formula, case, functional, remark, standard free energy change ΔG° at 25 °C [kJ mol⁻¹]
"aqueous conversion of [Ga(C2H5O7P2)(OH)(H2O)2]⁻ (trigonal bipyramidal, singlet, ligand bound by 2 phosphoryl O, protonated at alcohol O and phosphoryl O) to [Ga(C2H6O7P2)(OH)2]⁻ (tetrahedral, singlet, ligand bound by 2 phosphoryl O, protonated at alcohol O and phosphoryl O ×2)", "balanced by liquid water; ligand, in any protonation state: 1-hydroxyethane-1,1-diphosphonate", r2SCAN-D4/SMD//B3LYP-D4 with no outer waters, not checked against measurements, 2.0
"aqueous conversion of [MoO2(H3SiO4)(OH)(H2O)2] (distorted octahedral, singlet, ligand bound by 1 O, protonated at O ×3) to [MoO2(H3SiO4)(OH)(H2O)] (trigonal bipyramidal, singlet, ligand bound by 1 O, protonated at O ×3)", "balanced by liquid water; ligand, in any protonation state: silicate", ωB97M-V/SMD//B3LYP-D4 with no outer waters, not checked against measurements, -5.2
"aqueous conversion of [Fe(C6H5O3)(H2O)4]²⁺ (octahedral, sextet, ligand bound by 1 carbonyl O and 1 phenolic O) to [Fe(C6H6O3)(OH)(H2O)4]²⁺ (octahedral, sextet, ligand bound by 1 phenolic O, protonated at carbonyl O)", "balanced by liquid water; ligand, in any protonation state: maltolate", LC-ωPBE-D3(BJ)/SMD//B3LYP-D4 with no outer waters, not checked against measurements, 29.7
"aqueous conversion of [Ni(H2NSO3)(H2O)5]⁺ (octahedral, triplet, ligand bound by 1 amide N) to [Ni(H2NSO3)(H2O)4]⁺ (octahedral, triplet, ligand bound by 1 amide N and 1 sulfuryl O)", "balanced by liquid water; ligand, in any protonation state: sulfamate", PBE0-D3(BJ)/SMD//B3LYP-D4 with no outer waters, not checked against measurements; a structure keeps a stray imaginary mode, 19.9
"aqueous conversion of [VOF(OH)2] (tetrahedral, singlet) to [VO2F(H2O)2] (trigonal bipyramidal, singlet)", reaction balanced with liquid water, PBE0-D3(BJ)/SMD//B3LYP-D4 with no outer waters, not checked against measurements, 31.0
"aqueous conversion of [In(C3H4N2)(H2O)5]³⁺ (octahedral, singlet, ligand bound by 1 ring N, protonated at ring N) to [In(C3H4N2)(H2O)6]³⁺ (pentagonal bipyramidal, singlet, ligand bound by 1 ring N, protonated at ring N)", "balanced by liquid water; ligand, in any protonation state: pyrazole", r2SCAN-D4/SMD//B3LYP-D4 with no outer waters, not checked against measurements; a structure keeps a stray imaginary mode, 14.7
"the aqueous conversion of [WF5(OH)] (octahedral, singlet) to [WF5(OH)(H2O)] (pentagonal bipyramidal, singlet)", balanced by liquid water, LC-ωPBE-D3(BJ)/SMD//B3LYP-D4 with no outer waters, not checked against measurements, 32.6
"aqueous conversion of [Mo(OH)4(H2O)2] (distorted octahedral, triplet) to [MoO(OH)2(H2O)2] (square pyramidal, singlet)", reaction balanced with liquid water, r2SCAN-D4/SMD//B3LYP-D4 with no outer waters, not checked against measurements, 43.4
"aqueous conversion of [AgI(H2O)] (linear, singlet) to [AgI(H2O)2] (trigonal planar, singlet)", reaction balanced with liquid water, ωB97M-V/SMD//B3LYP-D4 with 12 explicit outer waters and a learned potential's vibrations, not checked against measurements; unsure by about 10 kJ/mol, 12.0
"aqueous conversion of [Zn(OH)3(H2O)]⁻ (distorted tetrahedral, singlet) to [Zn(OH)3]⁻ (trigonal planar, singlet)", reaction balanced with liquid water, LC-ωPBE-D3(BJ)/SMD//B3LYP-D4 with no outer waters, not checked against measurements, 2.0
"the aqueous conversion of [Cu(NH2OH)2(H2O)4]²⁺ (octahedral, doublet, ligand bound by 1 O on N and 1 amine N, protonated at O on N and amine N) to [Cu(NH2OH)2(H2O)4]²⁺ (octahedral, doublet, ligand bound by 2 amine N, protonated at O on N ×2)", "ligand, in any protonation state: hydroxylamine", PBE0-D3(BJ)/SMD//B3LYP-D4 with no outer waters, not checked against measurements, 1.9
"aqueous conversion of [Co(OH)(H2O)5]⁺ (octahedral, quartet) to [Co(OH)(H2O)4]⁺ (trigonal bipyramidal, quartet)", reaction balanced with liquid water, PBE0-D3(BJ)/SMD//B3LYP-D4 with no outer waters, not checked against measurements, 0.6
"the aqueous conversion of [Bi(HO2)2(H2O2)(OH)] (distorted seesaw, singlet, ligand bound by 2 O and 1 OH, protonated at O ×3 and coordinated O) to [Bi(HO2)2(H2O2)(OH)(H2O)] (square pyramidal, singlet, ligand bound by 2 O and 1 OH, protonated at O ×3 and coordinated O)", "balanced by liquid water; ligand, in any protonation state: peroxide", PBE0-D3(BJ)/SMD//B3LYP-D4 with no outer waters, not checked against measurements, 14.6
"aqueous conversion of [Zn(C2O4)(H2O)4] (octahedral, singlet, ligand bound by 2 carboxyl O) to [Zn(C2O4)(H2O)3] (trigonal bipyramidal, singlet, ligand bound by 2 carboxyl O)", "balanced by liquid water; ligand, in any protonation state: oxalate", ωB97M-V/SMD//B3LYP-D4 with no outer waters, not checked against measurements, 1.7
"the aqueous conversion of [Zn(SO3)(H2O)5] (octahedral, singlet, ligand bound by 1 O) to [Zn(SO3)(H2O)3] (square pyramidal, singlet, ligand bound by 2 O)", "balanced by liquid water; ligand, in any protonation state: sulfite", PBE0-D3(BJ)/SMD//B3LYP-D4 with no outer waters, not checked against measurements, 5.5
"aqueous conversion of [SiF3(OH)(H2O)] (trigonal bipyramidal, singlet) to [SiF3(OH)(H2O)2] (octahedral, singlet)", reaction balanced with liquid water, PBE0-D3(BJ)/SMD//B3LYP-D4 with no outer waters, not checked against measurements, 25.7
"aqueous conversion of [Ni(C2H4NO2)2(H2O)2] (octahedral, triplet, ligand bound by 2 amine N and 2 carboxyl O) to [Ni(C2H4NO2)2(H2O)3] (octahedral, triplet, ligand bound by 2 amine N and 1 carboxyl O)", "balanced by liquid water; ligand, in any protonation state: glycinate", r2SCAN-D4/SMD//B3LYP-D4 with no outer waters, not checked against measurements, 24.3
"aqueous conversion of [In(C6H12NO4)(H2O)3]²⁺ (capped octahedral, singlet, ligand bound by 2 alcohol OH, 1 amine N and 1 carboxyl O, protonated at coordinated alcohol O ×2) to [In(C6H12NO4)(H2O)2]²⁺ (octahedral, singlet, ligand bound by 2 alcohol OH, 1 amine N and 1 carboxyl O, protonated at coordinated alcohol O ×2)", "balanced by liquid water; ligand, in any protonation state: bicinate", LC-ωPBE-D3(BJ)/SMD//B3LYP-D4 with no outer waters, not checked against measurements, 7.1
"aqueous conversion of [Cu(C4H2O4)(H2O)3] (square pyramidal, doublet, ligand bound by 2 carboxyl O) to [Cu(C4H2O4)(H2O)5] (octahedral, doublet, ligand bound by 1 carboxyl O)", "balanced by liquid water; ligand, in any protonation state: maleate", PBE0-D3(BJ)/SMD//B3LYP-D4 with no outer waters, not checked against measurements, 20.0
"aqueous conversion of [Zr(NH2O)(OH)(H2O)5]²⁺ (distorted dodecahedral, singlet, ligand bound by 1 O on N and 1 amine N) to [Zr(NH2O)(OH)(H2O)4]²⁺ (pentagonal bipyramidal, singlet, ligand bound by 1 O on N and 1 amine N)", "balanced by liquid water; ligand, in any protonation state: hydroxylamine", r2SCAN-D4/SMD//B3LYP-D4 with no outer waters, not checked against measurements, -4.0
"aqueous conversion of [Mg(C6H5O7)(H2O)3]⁻ (octahedral, singlet, ligand bound by 1 alcohol OH and 2 carboxyl O, protonated at coordinated alcohol O) to [Mg(C6H5O7)(H2O)2]⁻ (square pyramidal, singlet, ligand bound by 1 alcohol OH and 2 carboxyl O, protonated at coordinated alcohol O)", "balanced by liquid water; ligand, in any protonation state: citrate", r2SCAN-D4/SMD//B3LYP-D4 with no outer waters, not checked against measurements, 18.9
"aqueous conversion of [TaO(C2HO4)(C2O4)(H2O)2] (pentagonal bipyramidal, singlet, ligand bound by 4 carboxyl O, protonated at carboxyl O) to [Ta(C2O4)2(OH)(H2O)] (octahedral, singlet, ligand bound by 4 carboxyl O)", "balanced by liquid water; ligand, in any protonation state: oxalate", ωB97M-V/SMD//B3LYP-D4 with no outer waters, not checked against measurements, 1.6
"aqueous conversion of [TiO(H2PO4)(H2O)4]⁺ (distorted octahedral, singlet, ligand bound by 1 phosphoryl O, protonated at phosphoryl O ×2) to [TiO(H2PO4)(H2O)3]⁺ (square pyramidal, singlet, ligand bound by 1 phosphoryl O, protonated at phosphoryl O ×2)", "balanced by liquid water; ligand, in any protonation state: phosphate", LC-ωPBE-D3(BJ)/SMD//B3LYP-D4 with no outer waters, not checked against measurements, 3.8
"aqueous conversion of [Zr(C2H3O2)2(OH)2(H2O)] (distorted pentagonal bipyramidal, singlet, ligand bound by 4 carboxyl O) to [Zr(C2H3O2)2(OH)2(H2O)2] (octahedral, singlet, ligand bound by 2 carboxyl O)", "balanced by liquid water; ligand, in any protonation state: acetate", LC-ωPBE-D3(BJ)/SMD//B3LYP-D4 with no outer waters, not checked against measurements, 9.4